DFT results

r2SCAN meta-GGA predicts that BaPbCdO₂Cl₂ [Cm, no. 8] has a formation enthalpy of -1.94 eV/atom.

DFT-LDA gives ScBiO4 [C2/c] (remark: doubtful: it includes the strain energy of another functional's geometry) a formation enthalpy of -2.30 eV/atom.

HSE06+D3(BJ) gives Ag₂ZrCl₆ [R-3, no. 148] a formation enthalpy of -1.40 eV/atom.

r2SCAN meta-GGA predicts that SrSnN2 [I-42d] has a formation enthalpy of -0.49 eV/atom.